## Cs1 H2 Rb1 (P4/mmm, tetragonal)
PBEsol results
static dielectric constant ε0: 12.9

## O12 Te1 W3 (Amm2, orthorhombic)
PBEsol results
remark: doubtful
conduction-band effective mass: 0.49 m_0